DFT results

With r²SCANh, we obtain for a Ta dopant on a Hf site (TaHf) in tetragonal perovskite strontium hafnium oxide (25% Ta doping) (remark: doubtful: the k-mesh, or the interpolation on it, may be too coarse) a net spin moment of the cell of 0.000 μB and a largest spin moment on one atom of 0.000 μB. With r2SCAN meta-GGA, we obtain for a neutral O-site vacancy (site 1 of 2) in PuNa5O6 (C2/m) (periodic cell with 36 atoms) a net spin moment of the cell of 5 μB and a largest spin moment on one atom of 2.616 μB. Calculations on a neutral Al vacancy (VAl) (site 3 of 4) in Al$_6$PAs$_5$ (Cm) (36-atom supercell) with rSCAN (remark: doubtful: the moment doesn't fit the electron count, so bands are partly filled on this k-mesh) yield a net spin moment of the cell of 1.778 μB and a largest spin moment on one atom of 0.201 μB. With PBEsol+D3(BJ), we obtain for a Bi dopant on a Sn site (BiSn) in strontium tin oxide (SrSnO$_3$) (Cmcm) (site fraction 1/6) (remark: doubtful: the moment doesn't fit the electron count, so bands are partly filled on this k-mesh) a net spin moment of the cell of 0.777 μB and a largest spin moment on one atom of 0.118 μB. Calculations on a neutral Zn vacancy (VZn) (site 1 of 5) in Zn$_5$MgS$_5$Se (Cm) (36-atom supercell) with GGA-PBEsol (remark: doubtful) yield a net spin moment of the cell of 0.328 μB and a largest spin moment on one atom of 0.065 μB. With r2SCAN meta-GGA, we obtain for Zn substituting for Au in Cs5AuO2Se (P4/mmm) (1 in 4) (remark: doubtful: the moment doesn't fit the electron count, so bands are partly filled on this k-mesh) a net spin moment of the cell of 0.755 μB and a largest spin moment on one atom of 0.011 μB. With SCAN+rVV10, we obtain for Sn substituting for Bi in CsNaTlBi (R3m) (1 in 8) (remark: doubtful: the moment doesn't fit the electron count, so bands are partly filled on this k-mesh) a net spin moment of the cell of 0.781 μB and a largest spin moment on one atom of 0.133 μB. With HSE06 hybrid DFT, we obtain for a neutral Cs vacancy (VCs) in ZrUCsTe$_5$ (Pmma) (32-atom supercell) (remark: doubtful: the k-mesh, or the interpolation on it, may be too coarse) a net spin moment of the cell of 7.995 μB and a largest spin moment on one atom of 2.057 μB. With r2SCAN meta-GGA, we obtain for a neutral H vacancy (VH) in ZnCaPH (R-3m) (32-atom supercell) a net spin moment of the cell of 1 μB and a largest spin moment on one atom of 0.109 μB. Calculations on neutral interstitial Bi (Bi$_{i}$) in Mo$_2$BiCuO$_8$ (P1) (36-atom supercell) with WC yield a net spin moment of the cell of 1 μB and a largest spin moment on one atom of 0.615 μB. Calculations on Zr substituting for Mo in scheelite-type BaMoO4 (I41/a) (1 in 4) with BLYP yield a net spin moment of the cell of 2 μB and a largest spin moment on one atom of 0.723 μB. Calculations on B substituting for C (site 1 of 2) in RuC4O4 (Ibam) (1 in 16) with rVV10 (remark: doubtful) yield a net spin moment of the cell of 0.299 μB and a largest spin moment on one atom of 0.009 μB. With AM05, we obtain for a N dopant on an O site (NO) (5-fold site) in orthorhombic perovskite potassium metaniobate (site fraction 1/24) a net spin moment of the cell of 1.001 μB and a largest spin moment on one atom of 0.473 μB. With HSEsol, we obtain for a Ni dopant on a Pd site (NiPd) (next to 2 Au and 10 Pd) in AuPd$_7$ (Fm-3m) (site fraction 1/28) (remark: doubtful) a net spin moment of the cell of 12.33 μB. Calculations on a Sc dopant on a Ti site (ScTi) in ordered inverse spinel dimagnesium titanate (site fraction 1/4) with r2SCAN meta-GGA yield a net spin moment of the cell of 1 μB and a largest spin moment on one atom of 0.207 μB. Calculations on a neutral O vacancy (VO) in MnRaTeO$_6$ (P312) (27-atom supercell) with r²SCAN+rVV10 yield a net spin moment of the cell of 9 μB.